Formula & Symmetry & Case & Functional & Remark & Result \\
\hline
(-111) face of monoclinic-phase HfO2 hydroxylated to 2.3 terminal and 2.3 bridging OH nm⁻² with 2.3 coadsorbed H2O nm⁻² & - & N atom (in C8H24N4Ta; bonded to 2 C and Ta; one of 3 alike) of the adsorbed product of the step O-H* + Ta(NMe2)5 → O-Ta(NMe2)4* + HNMe2, adsorbate coverage of 0.76 per nm² & HSE06 ΔSCF on r²SCAN+rVV10 geometries & not checked against measurements; the product may have lower forms & N 1s binding energy shift with respect to N bonded to 2 C and Ta in gaseous pentakis(dimethylamido)tantalum, average of 5 such atoms -0.24 eV \\
α-cristobalite SiO2(101) surface with 4.9 single silanol groups per nm² & - & N atom (in C6H16HfN2O; bonded to 2 C and Hf; N-C 1.44 to 1.45 Å, N-Hf 2.16 Å) of the adsorbed product of the step O-Hf(NEtMe)3* + O → O-HfO(NEtMe)2* + NEtMe (earlier: Hf(NEtMe)4 binds at O-H and loses NEtMe as HNEtMe), adsorbate coverage of 0.61 per nm² & PBEsol ΔSCF on r²SCAN+rVV10 geometries & not checked against measurements; the product may have lower forms; less sure, as electrons probably drifted into a level that the hole pulls down; about the mean of a spin-split line & N 1s core-electron binding energy (CEBE) relative to that of N with 2 C and one Hf as bonded neighbors in the free TEMAH molecule 1.00 eV \\
wurtzite AlN & P63mc & Ga on Al's site next to a vacancy of N, charge +3, atom: N with 1 Ga at 1.86 Å and 3 Al at 1.89 to 1.93 Å, 1.9 Å from the defect & PBEsol ΔSCF on r²SCAN geometries & such values missed their lab check & N 1s XPS chemical shift relative to the defect-free host 1.69 eV \\
wurtzite GaN & P63mc & In on Ga's site next to Zn on Ga's site, charge -1, atom: N with 2 Ga at 1.89 Å, 1 Zn at 2.00 Å and 1 In at 2.08 Å, 2.0 Å from the defect & r²SCAN ΔSCF & such values missed their lab check & N 1s XPS chemical shift relative to the defect-free host -1.03 eV; N 1s initial-state CLS vs. defect-free bulk -0.97 eV; final-state term of the N 1s CLS (referenced to the defect-free bulk) -0.06 eV \\
Al0.25Ga0.75N/GaN(0001) with the Al0.25Ga0.75N coherently strained to the substrate & - & N atom (bonded to 4 Ga at 1.94 to 1.96 Å; 3.2 Å from the defect's centre; 3.5 Å into the GaN from the interface at the N face (000-1) of GaN) at an N vacancy (charge 0; spin moment 1 μB; 3.6 Å into the GaN from the interface at the N face (000-1) of GaN) in a stack & PBEsol ΔSCF on HSE06 geometries & atoms' shifts narrowly missed their lab check; one small model of the interface; the alloy is an ordered stand-in; the mean of any spin-split line & EB(N 1s) − ⟨EB⟩(N 1s inside defect-free GaN) -0.14 eV \\
hydroxylated (-111) face of monoclinic-phase ZrO2 bearing 4.5 bridging OH groups per square nanometer & - & N atom (bonded to 3 C; one of 2 alike) of intact adsorbed 1,3-dimethylimidazol-2-ylidene, adsorbate coverage of 0.75 per nm² & PBEsol ΔSCF on r²SCAN+rVV10 geometries & not checked against measurements; a bond of the surface opens & ΔEB(N 1s) relative to N bonded to 3 C in gas-phase IMe -0.06 eV \\